Calculated properties

Within PBEsol, ZnSiO3 (#8) is found to have an average electron effective mass of 0.31 m₀.
BaCdAsF (P4/nmm) (+1% uniaxial strain along [001]) was studied in rev-vdW-DF2, where its average electron effective mass equals 0.19 m₀.
Hf2SnGeO8 (#65) (under biaxial strain of +0.75% in the (010) plane) was studied in rev-vdW-DF2, where its average electron effective mass equals 0.33 m₀.
Within PBE, HfO2 (#29) (under biaxial strain of -1% in the (001) plane) is found to have an average electron effective mass of 2.06 m₀.